{"compound": "amorphous InGaZnO₄ generated with a cooling rate of 270 K/ps", "system": "Ga atom (bonded to 4 O; 3.87 Å from the defect) at an O vacancy holding one H (charge -1; as H on metal; the missing O was bonded to 1 In, 1 Ga and 2 Zn; nearest metals Ga at 1.9 Å, In at 2.2 Å, Zn at 2.2 Å, Zn at 2.7 Å and Zn at 3.6 Å)", "method": "DFT-r2SCAN", "remark": "such values missed their lab check; a learned potential made the glass; it may ionize in a larger cell; metals trap two of the electrons, and in HSE06 such forms are almost never as stable as charge +1", "⁷¹Ga NMR quadrupolar coupling parameter C_Q [MHz]": 19.8, "EFG asymmetry parameter η": 0.34}